{"formula": "monoclinic ordered Li2ZnSi0.5Ge0.5S4", "sg": "C2, #5", "xc": "SevenNet-l3i5 (machine-learned potential)", "bulk modulus [GPa]": 42}
{"formula": "tetragonal Ni4Au3", "sg": "I4/mmm, #139", "case": "(100) surface plane, 5.5 Å film", "xc": "HSE", "remark": "doubtful", "work function [eV]": 4.62}
{"formula": "rhombohedral ordered In0.875Al0.125As", "sg": "R3m, #160", "case": "neutral vacant As site (site 7 of 8), 48-atom cell", "xc": "HSE", "calculated gap between filled and empty levels [eV]": 0.000, "largest spin moment on one atom [μB]": 0.097}
{"formula": "tetragonal TiPtAu", "sg": "I4mm, #107", "case": "(110) surface plane, 7.1 Å film", "xc": "TASK", "work function [eV]": 4.30}
{"formula": "orthorhombic Pt5AgZn6", "sg": "Cmmm, #65", "case": "neutral vacant Pt site (site 1 of 3), 36-atom cell, from the pure elements", "xc": "r²SCAN", "defect formation energy [eV]": 1.77}
{"formula": "tetragonal BaPtPdIn2", "sg": "P4/nmm, #129", "case": "neutral Ba self-interstitial, 30-atom cell", "xc": "HSE", "density of states within about 0.4 eV of the Fermi level [states/eV per atom]": 0.431}
{"formula": "orthorhombic LaYAuSi3", "sg": "Fmmm, #69", "case": "neutral Si-on-Au antisite defect, 24-atom cell", "xc": "r²SCAN+SOC", "density of states within about 0.4 eV of the Fermi level [states/eV per atom]": 0.334}
{"formula": "L12 TiAl3", "case": "substitutional Zn impurity at the Al site, 1 in 24", "xc": "r²SCAN", "substitution energy [eV]": -0.10}
{"formula": "rhombohedral Zr3N", "sg": "R-3c, #167", "xc": "HSE", "remark": "doubtful: it includes the strain energy of another functional's geometry", "energy of formation [eV per atom]": -1.00}
{"formula": "monoclinic HfSeTe", "sg": "Pm, #6", "case": "two-dimensional structure, 2 layers", "xc": "r²SCAN+D3(BJ)", "density of states within about 0.2 eV of the Fermi level [states/eV per atom]": 0.071}
{"formula": "tetragonal Sc3CuAl2", "sg": "P4/mmm, #123", "xc": "GGA-PBEsol", "energy of formation [eV per atom]": -0.40}
{"formula": "2H-TaSe2", "sg": "P63/mmc, #194", "xc": "HISS", "density of states within about 0.4 eV of the Fermi level [states/eV per atom]": 0.533}
{"formula": "tetragonal CaZn11", "sg": "I41/amd, #141", "xc": "BEEF-vdW", "density of states within about 0.4 eV of the Fermi level [states/eV per atom]": 0.200}
{"formula": "trigonal ZrW2Cr3N6", "sg": "P312, #149", "xc": "HSE", "remark": "doubtful", "calculated band gap [eV]": 0.00}
{"formula": "tetragonal Hf5CuZn4", "sg": "P4/mmm, #123", "xc": "r²SCAN", "density of states within about 0.4 eV of the Fermi level [states/eV per atom]": 0.623}
{"formula": "monoclinic Mg2PdAu8", "sg": "C2/m, #12", "case": "(001) surface plane, 12.4 Å film", "xc": "r²SCAN", "surface energy [J/m²]": 1.11}
{"formula": "Nb2RhCo", "sg": "P4/mmm", "case": "(110) surface, 5.9 Å film", "xc": "HSE", "calculated band gap [eV]": 0.00}
{"formula": "tetragonal TaMo", "sg": "P4/nmm, #129", "case": "neutral vacant Mo site (14-fold site), 32-atom cell", "xc": "r²SCAN+rVV10", "density of states within about 0.4 eV of the Fermi level [states/eV per atom]": 0.780}
{"formula": "monoclinic SrCuMnSe3", "sg": "P21/m, #11", "case": "(010) surface plane, 3.9 Å film", "xc": "HISS", "largest spin moment on one atom [μB]": 4.227}
{"formula": "CuPt3Co4O8", "sg": "R-3m", "xc": "r²SCAN", "energy of mixing from PtCoO2 and CuCoO2 in the R-3m structure [meV/atom]": 9.879}
{"formula": "D019 WCo3", "case": "substitutional Sb impurity at the Co site, 1 in 18", "xc": "optPBE-vdW", "density of states within about 0.4 eV of the Fermi level [states/eV per atom]": 0.973, "spin polarisation near the Fermi level [%]": -0.24, "net spin moment of the cell [μB]": 0.497, "largest spin moment on one atom [μB]": 0.098}
{"formula": "cubic Cs2SiH6", "sg": "Fm-3m, #225", "case": "substitutional Ga impurity at the Si site, 1 in 8", "xc": "r²SCAN+D3(BJ)", "net spin moment of the cell [μB]": 1, "largest spin moment on one atom [μB]": 0.115}
{"formula": "Y3Sc2In2N7", "sg": "Imm2", "case": "Pb substituting for In (site 2 of 2), 1 in 4", "xc": "GGA-PBEsol", "substitution energy [eV]": 2.20}
{"formula": "Y2Ni12P7", "sg": "P-6", "case": "S substituting for P (3-fold site), 1 in 14", "xc": "r²SCAN", "substitution energy [eV]": 0.47}
{"formula": "orthorhombic HfTi2N", "sg": "Cmmm, #65", "case": "substitutional Cr impurity at the Ti site, 1 in 18", "xc": "HSEsol", "density of states within about 0.4 eV of the Fermi level [states/eV per atom]": 0.319}
{"formula": "monoclinic TlAsSe3", "sg": "P21, #4", "xc": "HSE", "calculated widest gap near the Fermi level [eV]": 1.744, "calculated gap between filled and empty levels [eV]": 1.744}
{"formula": "monoclinic CdInGaO4", "sg": "Cm, #8", "case": "substitutional N impurity at the O site (next to 2 Cd, 1 Ga and 1 In), 1 in 16", "xc": "DFT-LDA", "remark": "doubtful: it includes the strain energy of another functional's geometry", "substitution energy [eV]": 4.32}
{"formula": "Sr2PdZnAl6", "sg": "R-3", "case": "Pb substituting for Al, 1 in 24", "xc": "r²SCAN", "substitution energy [eV]": 0.92}
{"formula": "orthorhombic InAlS3", "sg": "Cmc21, #36", "xc": "MN12-SX", "calculated band gap [eV]": 2.47}
{"formula": "tetragonal Ta2Ru3Co3", "sg": "P4mm, #99", "case": "neutral Ru-on-Co antisite defect (next to 4 Co, 4 Ru and 4 Ta), 32-atom cell, from the pure elements", "xc": "MACE-MPA-0 (machine-learned potential)", "defect formation energy [eV]": 0.05}
{"formula": "FeTi2Si2", "sg": "C2/m", "case": "(010) surface, 5.6 Å film", "xc": "GGA-PBEsol", "surface energy [J/m²]": 2.77}
{"formula": "monoclinic HfLi4Hg", "sg": "C2/m, #12", "xc": "vdW-DF-cx", "remark": "doubtful: it includes the strain energy of another functional's geometry", "energy of formation [eV per atom]": 0.09}